First-principles data

compound, symmetry, system, experimental value, functional, remark, result
monoclinic PdNiTe4, "P2/m, No. 10", +4.5% shear strain between [001] and [010], -, r2SCAN+D3(BJ), without LO-TO splitting, highest Γ-point phonon frequency 217 cm-1
cubic NiAlGe, "F-43m, No. 216", at 8 GPa, -, DFT-r2SCAN, without LO-TO splitting, highest Γ-point phonon frequency 324 cm-1
rhombohedral Sn3S3Se2Te, "R3, No. 146", -, -, HSE06+D3(BJ), without LO-TO splitting, highest Γ-point phonon frequency 319 cm-1
D022 TaAl3, "I4/mmm, No. 139", -, resistivity = 141.9 μΩ cm, DFT-PBEsol, doubtful, ρ(300 K) 24 μΩ cm
monoclinic Cu2HgSiSeS2Te, "Cm, No. 8", "-1.5% uniaxial strain along [100], other dimensions held", -, DFT-HSE06, -, lowest ω_opt(Γ) (< 0 if imaginary) 20.15 cm-1
orthorhombic ZrV3Co2, "Fmm2, No. 42", -, -, DFT-PBEsol, -, bulk modulus B0 191 GPa
zinc-blende BP, -, +2% uniaxial strain along [110], -, DFT (LDA), -, energy relative to the unstrained structure 5.274 meV atom⁻¹; σ_uniaxial (tensile > 0) 7.226 GPa
monoclinic CaSbO2Cl, "P2_1/m, No. 11", +1% biaxial strain in the (001) plane, -, DFT-r2SCAN, -, length of lattice vector a 6.516 Å; b-axis lattice constant 4.062 Å; unit cell dimension c 7.568 Å; D_calc 3.933 g/cc; mean nearest-neighbour distance 2.226 Å; shortest O–neighbor distance in the first coordination shell 1.959 Å
cubic V3P, "Pm-3n, No. 223", -, -, AM05, -, average volume per atom 12 Å3/atom
trigonal Mg2HgP2, "P3m1, No. 156", -, -, GLLB-SC, doubtful, me* 0.26 m_e
tetragonal TiZrNb2Si2, "I4mm, No. 107", -, -, DFT-r2SCAN, -, lowest ω_opt(Γ) (< 0 if imaginary) 139.1 cm-1
trigonal ZrTiVS6, "P3m1, No. 156", -, -, HSE06+D3(BJ), -, calculated bandgap 0.0 eV